[r2SCAN with spin–orbit coupling] monoclinic tribarium tungstate (Ba₃WO₆) in C2/m, mobile holes (h⁺): Seebeck coefficient at 600 K and a carrier concentration of 1e+18 cm⁻³ = 700 uV/K, Seebeck coefficient at 600 K and a carrier concentration of 1e+19 cm⁻³ = 503 uV/K, Seebeck coefficient at 600 K and a carrier concentration of 1e+20 cm⁻³ = 309 uV/K, Seebeck coefficient at 600 K and a carrier concentration of 1e+21 cm⁻³ = 149 uV/K
[HSE06 with spin–orbit coupling] Zn2Ge2AsP3 in C2, holes: Seebeck coefficient at 600 K and a carrier concentration of 1e+18 cm⁻³ = 583 uV/K, Seebeck coefficient at 600 K and a carrier concentration of 1e+19 cm⁻³ = 387 uV/K, Seebeck coefficient at 600 K and a carrier concentration of 1e+20 cm⁻³ = 210 uV/K, Seebeck coefficient at 600 K and a carrier concentration of 1e+21 cm⁻³ = 80 uV/K
[r2SCAN with spin–orbit coupling] orthorhombic BaTeS₃ in Pnma, negative charge carriers (e⁻): Seebeck coefficient at 600 K and a carrier concentration of 1e+18 cm⁻³ = -666 uV/K, Seebeck coefficient at 600 K and a carrier concentration of 1e+19 cm⁻³ = -468 uV/K, Seebeck coefficient at 600 K and a carrier concentration of 1e+20 cm⁻³ = -271 uV/K, Seebeck coefficient at 600 K and a carrier concentration of 1e+21 cm⁻³ = -93 uV/K
[r2SCAN with spin–orbit coupling] ThO2 in Fm-3m, electrons: Seebeck coefficient at 600 K and a carrier concentration of 1e+18 cm⁻³ = -878 uV/K, Seebeck coefficient at 600 K and a carrier concentration of 1e+19 cm⁻³ = -680 uV/K, Seebeck coefficient at 600 K and a carrier concentration of 1e+20 cm⁻³ = -481 uV/K, Seebeck coefficient at 600 K and a carrier concentration of 1e+21 cm⁻³ = -283 uV/K
[HSE06 with spin–orbit coupling] orthorhombic Ca₂HfS₄ in Cmmm, negative charge carriers (e⁻): Seebeck coefficient at 600 K and a carrier concentration of 1e+18 cm⁻³ = -587 uV/K, Seebeck coefficient at 600 K and a carrier concentration of 1e+19 cm⁻³ = -391 uV/K, Seebeck coefficient at 600 K and a carrier concentration of 1e+20 cm⁻³ = -210 uV/K, Seebeck coefficient at 600 K and a carrier concentration of 1e+21 cm⁻³ = -83 uV/K
[HSE06 with spin–orbit coupling] monoclinic SrZr(AsO₄)₂ in C2/m, negative charge carriers (e⁻): Seebeck coefficient at 600 K and a carrier concentration of 1e+18 cm⁻³ = -626 uV/K, Seebeck coefficient at 600 K and a carrier concentration of 1e+19 cm⁻³ = -428 uV/K, Seebeck coefficient at 600 K and a carrier concentration of 1e+20 cm⁻³ = -232 uV/K, Seebeck coefficient at 600 K and a carrier concentration of 1e+21 cm⁻³ = -60 uV/K
[HSE06 with spin–orbit coupling] rhombohedral Bi₂GeSe₄ in R3̄m, negative charge carriers (e⁻): Seebeck coefficient at 600 K and a carrier concentration of 1e+18 cm⁻³ = -275 uV/K, Seebeck coefficient at 600 K and a carrier concentration of 1e+19 cm⁻³ = -206 uV/K, Seebeck coefficient at 600 K and a carrier concentration of 1e+20 cm⁻³ = -88 uV/K
[HSE06 with spin–orbit coupling] trigonal MgHgSe₂ in P3m1, negative charge carriers (e⁻): Seebeck coefficient at 600 K and a carrier concentration of 1e+18 cm⁻³ = -301 uV/K, Seebeck coefficient at 600 K and a carrier concentration of 1e+19 cm⁻³ = -130 uV/K
[HSE06 with spin–orbit coupling] BaBiO(BO3) in Pnma, electrons: Seebeck coefficient at 600 K and a carrier concentration of 1e+18 cm⁻³ = -727 uV/K, Seebeck coefficient at 600 K and a carrier concentration of 1e+19 cm⁻³ = -530 uV/K, Seebeck coefficient at 600 K and a carrier concentration of 1e+20 cm⁻³ = -335 uV/K, Seebeck coefficient at 600 K and a carrier concentration of 1e+21 cm⁻³ = -157 uV/K
[r2SCAN with spin–orbit coupling] C4H8Li2O8 in P-1, electrons (remark: The electrons are so heavy that they may hop rather than move in bands, which the calculation assumes): Seebeck coefficient at 600 K and a carrier concentration of 1e+18 cm⁻³ = -726 uV/K, Seebeck coefficient at 600 K and a carrier concentration of 1e+19 cm⁻³ = -528 uV/K, Seebeck coefficient at 600 K and a carrier concentration of 1e+20 cm⁻³ = -328 uV/K, Seebeck coefficient at 600 K and a carrier concentration of 1e+21 cm⁻³ = -121 uV/K
[HSE06 with spin–orbit coupling] Sr2FeH6 in Fm-3m, holes (remark: The holes are so heavy that they may hop rather than move in bands, which the calculation assumes): Seebeck coefficient at 600 K and a carrier concentration of 1e+18 cm⁻³ = 961 uV/K, Seebeck coefficient at 600 K and a carrier concentration of 1e+19 cm⁻³ = 763 uV/K, Seebeck coefficient at 600 K and a carrier concentration of 1e+20 cm⁻³ = 565 uV/K, Seebeck coefficient at 600 K and a carrier concentration of 1e+21 cm⁻³ = 368 uV/K
[r2SCAN with spin–orbit coupling] rhombohedral zinc hexafluorostannate (ZnSnF₆) in R3̄, negative charge carriers (e⁻): Seebeck coefficient at 600 K and a carrier concentration of 1e+18 cm⁻³ = -505 uV/K, Seebeck coefficient at 600 K and a carrier concentration of 1e+19 cm⁻³ = -309 uV/K, Seebeck coefficient at 600 K and a carrier concentration of 1e+20 cm⁻³ = -132 uV/K
[HSE06 with spin–orbit coupling] Nb4AlC3 in P63/mmc, electrons: Seebeck coefficient at 600 K and a carrier concentration of 1e+18 cm⁻³ = -26 uV/K, Seebeck coefficient at 600 K and a carrier concentration of 1e+19 cm⁻³ = -26 uV/K, Seebeck coefficient at 600 K and a carrier concentration of 1e+20 cm⁻³ = -26 uV/K, Seebeck coefficient at 600 K and a carrier concentration of 1e+21 cm⁻³ = -27 uV/K
[r2SCAN with spin–orbit coupling] monoclinic yttrium oxyorthogermanate (Y₂GeO₅) in P2₁/c, mobile holes (h⁺): Seebeck coefficient at 600 K and a carrier concentration of 1e+18 cm⁻³ = 763 uV/K, Seebeck coefficient at 600 K and a carrier concentration of 1e+19 cm⁻³ = 565 uV/K, Seebeck coefficient at 600 K and a carrier concentration of 1e+20 cm⁻³ = 366 uV/K, Seebeck coefficient at 600 K and a carrier concentration of 1e+21 cm⁻³ = 165 uV/K
[HSE06 with spin–orbit coupling] TaPtAl in F-43m, holes: Seebeck coefficient at 600 K and a carrier concentration of 1e+18 cm⁻³ = 663 uV/K, Seebeck coefficient at 600 K and a carrier concentration of 1e+19 cm⁻³ = 465 uV/K, Seebeck coefficient at 600 K and a carrier concentration of 1e+20 cm⁻³ = 269 uV/K, Seebeck coefficient at 600 K and a carrier concentration of 1e+21 cm⁻³ = 91 uV/K
[HSE06 with spin–orbit coupling] rhombohedral Ag₆SbAsS₆ in R3, mobile holes (h⁺): Seebeck coefficient at 600 K and a carrier concentration of 1e+18 cm⁻³ = 509 uV/K, Seebeck coefficient at 600 K and a carrier concentration of 1e+19 cm⁻³ = 313 uV/K, Seebeck coefficient at 600 K and a carrier concentration of 1e+20 cm⁻³ = 136 uV/K